First-principles data

We ran DFT (PBE) on hexagonal PtSr (space group P6₃/mmc) and found that its net moment is 0.0 μB/atom. We ran DFT (PBEsol) on Li3Al3(BO3)4 (space group I-43d) and found that its net moment is 0.0 μB/atom. We ran r2SCAN meta-GGA on trigonal Nb₆Mg₃O₁₁ (space group P-3m1) and found that its net moment is 0.0 μB/atom. When tetragonal AlTlSe₂ (space group I4/mcm) is calculated with HSE06+D3, the net moment is 0.0 μB/atom. We ran DFT (PBEsol) on Sc2RuAg2 (space group I4/mmm) and found that its net moment is 0.0 μB/atom. When trigonal InCdRh₃Lu (space group P3m1) is calculated with DFT (PBE), the net moment is 0.0 μB/atom. When monoclinic SnPbCl₄ (space group P2/m) is calculated with r²SCAN+rVV10, the net moment is 0.0 μB/atom. We ran DFT (PBE) on orthorhombic AlGaMg (space group Pnma) and found that its net moment is 0.0 μB/atom. When RbCu4Se3 (space group P4/mmm) is calculated with r²SCAN+rVV10, the net moment is 0.0 μB/atom. We ran r2SCAN meta-GGA on RuH3 (space group Pm-3m) and found that its net moment is 0.0 μB/atom. When cubic Bi₄Na₃ (space group I-43d) is calculated with r²SCAN+rVV10, the net moment is 0.0 μB/atom. When orthorhombic Rh₅Hf₃ (space group Pbam) is calculated with r2SCAN meta-GGA, the net moment is 0.0 μB/atom. When rhombohedral Hg₂Sb₂Te₃ (space group R-3m) is calculated with r²SCAN+rVV10, the net moment is 0.0 μB/atom. When monoclinic Nb₂MgO₄ (space group Cm) is calculated with r2SCAN meta-GGA, the net moment is 0.0 μB/atom. We ran r2SCAN meta-GGA on monoclinic K₂GeCl₄F₂ (space group C2/m) and found that its net moment is 0.0 μB/atom. When monoclinic LiBrO₃·H₂O (space group Cm) is calculated with rev-vdW-DF2, the net moment is 0.0 μB/atom. We ran PBE0 on CsNb2HO5 (space group Pna21) and found that its net moment is 0.0 μB/atom. When monoclinic ZnMgSbN₃ (space group P2₁) is calculated with r²SCAN+rVV10, the net moment is 0.0 μB/atom. When tetragonal Sr₅Ge₃ (space group I4/mcm) is calculated with r2SCAN meta-GGA, the net moment is 0.0 μB/atom. We ran HSE06 hybrid DFT on triclinic BeCuGe₂SiAs₅ (space group P1) and found that its net moment is 0.0 μB/atom. When sulvanite-type copper tantalum sulfide (space group P-43m) is calculated with r²SCAN+rVV10, the net moment is 0.0 μB/atom. When tetragonal MnNi₃O₄ (space group I4/mmm) is calculated with r²SCAN+U, the net moment is 0.0 μB/atom. We ran r²SCAN+rVV10 on monoclinic Ti₂O₇C₂ (space group C2/m) and found that its net moment is 0.0 μB/atom. We ran DFT-LDA on hexagonal AlNb₃B₅ (space group P-62m) and found that its net moment is 0.0 μB/atom.